When Na$_5$BrI$_4$ in I4/mmm is calculated with PET-MAD-S 1.6 (machine-learned potential), the formation energy per atom is -1.66 eV per atom.
We ran rev-vdW-DF2 on TaNb3C4 in Pm-3m (remark: doubtful: it includes the strain energy of another functional's geometry) and found that its E$_{mix}$ (ref. NbC and TaC, both Fm-3m) is -0.234 meV atom⁻¹.
When a lead dopant on an yttrium site (PbY) in yttrium aluminum nitride (YAlN$_2$) in Pna2$_1$ (1 out of 8) is calculated with LDA (remark: doubtful: it includes the strain energy of another functional's geometry), the ΔE$_{sub}$ is 5.19 eV.
When Rb substituting for K (site 2 of 2) in K2LaYO4 in P2/m (1 in 8) is calculated with HSE06, the computed largest energy gap near the Fermi level is 5.022 eV and the computed HOMO-LUMO energy gap ΔE$_{HL}$ is 5.022 eV.
When an oxygen dopant on a nitrogen site (ON) in yttrium tantalum nitride (YTaN$_2$) in R-3m (1 out of 14) is calculated with SOGGA11, the density of electronic states g(E) within roughly 0.4 eV on either side of the Fermi level is 0.333 states/eV per atom.
We ran HISS on the (010) surface of Ni7Zn3 in C2/m (5.4 Å film) (remark: doubtful: it includes the strain energy of another functional's geometry) and found that its specific surface energy is 1.04 J/m^2.
When a rhenium dopant on a nickel site (ReNi) in L12 Ni$_3$Fe in Pm-3m (1 out of 24) is calculated with r2SCAN, the ΔE$_{sub}$ is 1.37 eV.
We ran HSE06 on GeSi$_8$C in R3m and found that its density of electronic states g(E) within roughly 0.2 eV on either side of the Fermi level is 0.025 states/eV per atom.
We ran SOGGA on a neutral arsenic self-interstitial (As$_{i}$) in In$_2$Ga$_4$As$_5$Sb in C2 (vs. pure elements, 24 atoms/cell) (remark: doubtful: it includes the strain energy of another functional's geometry) and found that its formation enthalpy is 2.20 eV.
We ran WC on a neutral selenium-on-boron antisite (SeB) in BPSe$_4$ in I-4 (30-atom supercell) (remark: doubtful) and found that its net magnetic moment of the simulation cell (spin only) is 0.334 μB and its maximum site-projected spin moment is 0.056 μB.
When yttrium scandium aluminum oxide (Y$_4$ScAlO$_9$) in P2$_1$/c is calculated with AM05 (remark: doubtful), the hole effective mass (harmonic mean over directions) is 4.496 m0.
We ran r2SCAN on Bi substituting for Ga in D03 Fe3Ga in Fm-3m (1 in 8) and found that its lattice constant a is 5.844 Å, its mean dopant-site bond length (CN = 8) is 2.643 Å and its volume change per atom is 2.595 %.
We ran PBEsol on scandium gallium aluminum oxide (ScGa$_2$AlO$_6$) in C2/c and found that its formation energy per atom is -2.62 eV per atom.
When intermetallic HfTiNi$_4$ in F-43m is calculated with MS0, the density of electronic states g(E) within roughly 0.4 eV on either side of the Fermi level is 0.938 states/eV per atom.
When Pb substituting for Ga (site 1 of 4) in Ga6P5Sb in Cm (1 in 18) is calculated with TM (remark: doubtful: it includes the strain energy of another functional's geometry), the ΔE$_{sub}$ is 1.66 eV.
We ran r2SCAN+rVV10 on the (010) face of intermetallic TiW$_2$AgAl$_5$ in Fmm2 (d$_{slab}$ = 20.2 Å) and found that its density of electronic states g(E) within roughly 0.2 eV on either side of the Fermi level is 0.639 states/eV per atom.
We ran r2SCAN on a neutral silver vacancy defect (VAg) in cesium silver fluoride (Cs$_3$AgF$_4$) in Immm (vs. pure elements, 32 atoms/cell) and found that its formation enthalpy is 0.74 eV.
When the (010) surface of CsGaCl3 in P-1 (19.9 Å film) is calculated with r2SCAN-L (remark: doubtful: it includes the strain energy of another functional's geometry), the specific surface energy is 0.13 J/m^2.
When the (110) face of intermetallic RuPtZnAl in F-43m (d$_{slab}$ = 4.2 Å) is calculated with PBEsol+DMFT, the maximum long-time d-shell magnetic moment in the paramagnetic phase is 0.355 μB, the maximum instantaneous local moment of a d shell is 1.459 μB and the quasiparticle mass renormalization is 1.322.
We ran r2SCAN on the (100) face of cesium rubidium calcium chloride (CsRbCaCl$_4$) in I4mm (d$_{slab}$ = 8.0 Å) and found that its valence band maximum below the vacuum level is 6.22 eV.
We ran r2SCAN+rVV10 on a neutral Ta vacancy in Ta2NbMoSe8 in Imm2 (24-atom cell) and found that its density of electronic states g(E) within roughly 0.4 eV on either side of the Fermi level is 0.463 states/eV per atom.
We ran SG4 on the (110) surface of Ta3In in P4/mmm (7.2 Å film) and found that its work function φ is 4.68 eV.
We ran PBEsol+DMFT on a bismuth dopant on a silicon site (BiSi) in manganese iron silicide (MnFe$_2$Si) in Fm-3m (1 out of 8) and found that its maximum long-time d-shell magnetic moment in the paramagnetic phase is 2.860 μB and its maximum instantaneous local moment of a d shell is 3.161 μB.
When Ca substituting for La (9-fold site) in La2Pt2Ge3 in P21/m (1 in 8) is calculated with r2SCAN+SOC, the density of electronic states g(E) within roughly 0.4 eV on either side of the Fermi level is 0.382 states/eV per atom.